derived from AMSET without the carriers' screening of phonons (r²SCAN's bands fitted to HSE06's, with spin-orbit coupling), and from the phonons' Boltzmann equation (r²SCAN) run on Mg2HgS3 (Fdd2, No. 43) finished: ZT_max (p-type, T = 900 K, κph scaled from 300 K) = 0.61
derived from AMSET without the carriers' screening of phonons (r²SCAN's bands fitted to HSE06's, with spin-orbit coupling), and from the phonons' Boltzmann equation (r²SCAN) run on PaCoSn (F-43m, No. 216), temperature: 300 finished: ZT_max (p-type, T = 900 K, κph scaled from 300 K) = 1.10
derived from AMSET without the carriers' screening of phonons (r²SCAN's bands fitted to HSE06's, with spin-orbit coupling), and from the phonons' Boltzmann equation (r²SCAN) run on ThCoSb (F-43m, No. 216), temperature: 300 finished: ZT_max (p-type, T = 900 K, κph scaled from 300 K) = 2.10
derived from AMSET without the carriers' screening of phonons (r²SCAN's bands fitted to HSE06's, with spin-orbit coupling), and from the phonons' Boltzmann equation (r²SCAN) run on CuAuGa2Te4 (Pc, No. 7), temperature: 900, bands: hse06, carriers: holes, doping: 19 finished: ZT_max (p-type, T = 900 K, κph scaled from 300 K) = 2.36
derived from AMSET without the carriers' screening of phonons (r²SCAN's bands fitted to HSE06's, with spin-orbit coupling), and from the phonons' Boltzmann equation (r²SCAN) run on Ag2MgGeTe4 (I-4, No. 82) finished: ZT_max (p-type, T = 900 K, κph scaled from 300 K) = 2.43
derived from AMSET without the carriers' screening of phonons (r²SCAN's bands fitted to HSE06's, with spin-orbit coupling), and from the phonons' Boltzmann equation (r²SCAN) run on Mg2HgTe3 (I-4m2, No. 119), temperature: 300 finished: ZT_max (p-type, T = 900 K, κph scaled from 300 K) = 0.96
derived from AMSET without the carriers' screening of phonons (r²SCAN's bands fitted to HSE06's, with spin-orbit coupling), and from the phonons' Boltzmann equation (r²SCAN) run on La3Cu3Bi4 (I-43d, No. 220), temperature: 300 finished: ZT_max (p-type, T = 900 K, κph scaled from 300 K) = 1.74
derived from AMSET without the carriers' screening of phonons (r²SCAN's bands fitted to HSE06's, with spin-orbit coupling), and from the phonons' Boltzmann equation (r²SCAN+rVV10) run on Ag3AuIn2Ga2Te8 (P2, No. 3) finished: ZT_max (p-type, T = 900 K, κph scaled from 300 K) = 2.71
derived from AMSET without the carriers' screening of phonons (r²SCAN's bands fitted to HSE06's, with spin-orbit coupling), and from the phonons' Boltzmann equation (r²SCAN) run on WFeGe (F-43m, No. 216), temperature: 300 finished: ZT_max (p-type, T = 900 K, κph scaled from 300 K) = 0.93
derived from AMSET without the carriers' screening of phonons (r²SCAN's bands fitted to HSE06's, with spin-orbit coupling), and from the phonons' Boltzmann equation (r²SCAN) run on AgIn(SeO4)2 (C2/m) finished: ZT_max (p-type, T = 900 K, κph scaled from 300 K) = 0.030
derived from AMSET without the carriers' screening of phonons (r²SCAN's bands fitted to HSE06's, with spin-orbit coupling), and from the phonons' Boltzmann equation (r²SCAN) run on Cu2SiO3 (Cmc21, No. 36) finished: ZT_max (p-type, T = 900 K, κph scaled from 300 K) = 0.32
derived from AMSET without the carriers' screening of phonons (r²SCAN's bands fitted to HSE06's, with spin-orbit coupling), and from the phonons' Boltzmann equation (r²SCAN) run on CsGaP2 (P212121, No. 19) finished: ZT_max (p-type, T = 900 K, κph scaled from 300 K) = 1.44
derived from AMSET without the carriers' screening of phonons (r²SCAN's bands fitted to HSE06's, with spin-orbit coupling), and from the phonons' Boltzmann equation (r²SCAN) run on Pt3SeS2 (P42/mmc, No. 131), temperature: 300 finished: ZT_max (p-type, T = 900 K, κph scaled from 300 K) = 0.42
derived from AMSET without the carriers' screening of phonons (r²SCAN's bands fitted to HSE06's, with spin-orbit coupling), and from the phonons' Boltzmann equation (r²SCAN) run on PaCoPb (F-43m), temperature: 900, bands: hse06, carriers: holes, doping: 19 finished: ZT_max (p-type, T = 900 K, κph scaled from 300 K) = 0.97
derived from AMSET without the carriers' screening of phonons (r²SCAN's bands fitted to HSE06's, with spin-orbit coupling), and from the phonons' Boltzmann equation (r²SCAN) run on CuHgZnGaTe4 (I-4, No. 82), temperature: 300 finished: ZT_max (p-type, T = 900 K, κph scaled from 300 K) = 1.37